Crystal & Symmetry & System & Theory & Remark & Result \\
\hline
subsurface interstitial O under the Rh(100) surface & - & the most weakly bound atom of an adsorbed layer of 10.4 O atoms/nm² (6 per cell), with the others left on the surface, most stable site 2.15 to 4.3 Å deep & BEEF-vdW on rescaled rev-vdW-DF2 geometries & the same calculation in rev-vdW-DF2 missed its lab check on pure metals; the layer reconstructs the surface, and other reconstructions may be lower & energy relative to O on the surface 1.94 eV \\
Si(100)-(2×1), with one H on each dimer atom & - & Ge atom (in Cl3Ge; bonded to 3 Cl, and to Si of the surface) of reacted GeCl4 (split into Cl3Ge (on Si) and Cl (on Si)), coverage 0.85 per nm² & r2SCAN on r2SCAN+rVV10 geometries & other products may be lower & Bader charge of Ge (ground state) 1.21 e; Bader charge of Ge (with the core hole, counting its charge) 1.17 e; adsorbate's gain of Bader electrons with the core hole (which overstates the charge transfer) 0.50 \\
zinc-blende InP & F-43m & Bi on In's site & HSE06 hybrid DFT & - & emission width at 300 K (hole capture at charge 0) 0.24 eV \\
GaAs & F-43m & in uniaxial strain normal to (100), lateral lattice held & r2SCAN meta-GGA & - & strain energy (at 1.2% tensile strain) 1.2 meV/atom; strain energy (at 3% tensile strain) 7.3 meV/atom; strain energy (at 6% tensile strain) 28.3 meV/atom; strain energy (at 9% tensile strain) 61.9 meV/atom; strain energy (at 12% tensile strain) 106.8 meV/atom; strain energy (at 15% tensile strain) 161.9 meV/atom \\
an extra Cd atom in fluorosilicate glass (SiOF) with 7% F & - & Fermi level at mid-gap & r2SCAN meta-GGA & not checked against measurements; the glass is a bond-switching model; no lower charge was tried & most stable charge state 0.00 e \\
the aqueous cleavage of the Si-N bond of Si(NH2)3-NHBH2 (a cluster model of SiBN) by HF2⁻ & - & 3 further explicit waters, etchant at 1 mol/L, associative path & ωB97M-V/C-PCM//B3LYP-D4 & this method missed its lab check; probably overstates the barrier, as another protonated group would leave first; a lower path may exist; ωB97M-V's Si-N barriers are far below those from measured etch rates & Gibbs energy barrier at 25 °C (largest rise from the reactants or any minimum reached first) 86.4 kJ/mol; log10 of the Eyring rate per bond in s⁻¹ (25 °C, 1 mol/L of etchant) -2.3 \\
CH$_{3}$O* → CH$_{3}$* + O* on Co(0001) & - & - & r2SCAN+rVV10//rev-vdW-DF2 & not checked against measurements & reaction energy (each species adsorbed separately) -0.38 eV \\
amorphous SiO$_{2}$ with 4.1 OH/nm² & - & reaction Ru(tmm)(CO)3 → Ru(tmm)(CO)2* + CO (Ru(tmm)(CO)3 = tricarbonyl(trimethylenemethane)ruthenium) at a full inhibitor layer of 1,3-dimethylimidazol-2-ylidene (bound by IMe + H* → C5H9N2*; 0.7 per nm²), slab cell with a surface area of 1.45 nm² & optB88-vdW//r2SCAN+rVV10 & not checked against measurements; one patch of a glass that a learned potential made; the slab has a lower form & reaction energy (from the separated reactants to the adsorbed products) 0.10 eV; reaction energy (from the separated reactants to the separated products) 0.37 eV \\
reduced-density amorphous InGaZnO$_{4}$ (ρ = 5.53 g cm⁻³) & - & O atom (bonded to 3 In and 1 Ga; 2.96 Å from the defect) at interstitial H (charge +1; as a hydroxyl; nearest metals Ga at 2.3 Å, Ga at 2.3 Å, Zn at 2.5 Å, In at 2.9 Å and In at 3.0 Å) & r2SCAN meta-GGA & such values missed their lab check; a learned potential made the glass; includes a lasting rearrangement of the glass & quadrupole coupling C_Q of ¹⁷O -3.33 MHz; field-gradient asymmetry η 0.28 \\
5-layer stack of MoS2 in AbA CaC AbA BcB CbC stacking & - & stacking listed bottom to top, anions in uppercase & r2SCAN+rVV10 & - & spacing between the facing atomic planes of layers 1 and 2 (from the bottom) 3.102 Å; spacing between the facing atomic planes of layers 2 and 3 (from the bottom) 3.092 Å; spacing between the facing atomic planes of layers 3 and 4 (from the bottom) 3.091 Å; spacing between the facing atomic planes of layers 4 and 5 (from the bottom) 3.119 Å \\
fluorinated bixbyite In2O3(111), with 3.4 F per nm² & - & reaction In(NMe2)* + 2 F* → In vacancy + InF2(NMe2)(g) at a top In atom (originally bonded to 3 O and 3 F), 1.78 nm² cell & rev-vdW-DF2//r2SCAN+rVV10 & not checked against measurements & desorption energy of the etch product 5.13 eV \\
gaseous Ga2(C4H7O3)2(Me)4 in the saturated vapor over solid Ga2(C4H7O3)2(Me)4 (C4H7O3 has SMILES COC(=O)C(C)[O-]) & - & molecular crystal, space group P21/c, 2 formula units per primitive cell & r2SCAN+rVV10//rev-vdW-DF2 & the same calculation in rev-vdW-DF2 missed its lab check on differences between like compounds; melting and decomposition are ignored & mole fraction (at the temperature where the vapor pressure is 1 Torr) 0.89 \\